MgZn2S2Se (#119) | SOGGA | bulk modulus 68 GPa
CoSnCl4F2 (#2) | SevenNet-0 (machine-learned potential) | bulk modulus 25 GPa
potassium lithium arsenide KLi2As (#160) | BLYP | bulk modulus 19 GPa
Mg2AsSbO6 (#148) | SevenNet-l3i5 (machine-learned potential) | bulk modulus 120 GPa
silver gold aluminum oxide AgAuAl2O4 (#187), superlattice, 1/1 stacking | GGA-PBEsol | bulk modulus 182 GPa
strontium aluminum oxide Sr2AlO4 (#139) | SevenNet-0 (machine-learned potential) | bulk modulus 118 GPa
Ca2AlBiO6 (R3) | GGA-PBEsol | bulk modulus 129 GPa
Bi2AsSe2 (C2/m) | GGA-PBEsol | bulk modulus 38 GPa
La-Pr-Pt compound LaPrPt10 (#71) | PET-OMat-S (machine-learned potential) | bulk modulus 175 GPa
Cu3In2Ge (P6/mmm) | HSE | bulk modulus 83 GPa
Ti-V-Mn compound TiV2Mn3 (#123) | PET-OMat-S (machine-learned potential) | bulk modulus 199 GPa
In3Ga2AsP4 (#160) | GGA-PBEsol | bulk modulus 69 GPa
niobium tin selenide Nb2SnSe6 (#164) | rev-vdW-DF2 | bulk modulus 38 GPa
Mg2Zn2STeSe2 (#25) | GGA-PBEsol | bulk modulus 53 GPa
K2ThSnSeS3 (#6) | PET-MAD-S 1.6+D3(BJ) (machine-learned potential) | bulk modulus 37 GPa
BaTiAs2O8 (#164) | PET-OMAD-S (machine-learned potential) | bulk modulus 66 GPa
K2FCl (#166) | SevenNet-0 (machine-learned potential) | bulk modulus 20 GPa
lutetium scandium nitride LuScN2 (#156) | PET-OMat-S (machine-learned potential) | bulk modulus 184 GPa
silver copper gallium oxide AgCu2GaO4 (#121) | SevenNet-0 (machine-learned potential) | bulk modulus 94 GPa
V-Ga compound V2Ga3 (#12) | HSE | bulk modulus 138 GPa
silver thallium aluminum selenide AgTl4AlSe8 (#111) | GGA-PBEsol | bulk modulus 27 GPa
W-Mn-Co-Ga compound WMnCoGa (#139) | MACE-MPA-0 (machine-learned potential) | bulk modulus 156 GPa
MnRu3Ga2 (P-3m1) | SevenNet-0 (machine-learned potential) | bulk modulus 194 GPa
Mo-Rh-Ga compound MoRh6Ga (#123) | PET-OMAD-S (machine-learned potential) | bulk modulus 251 GPa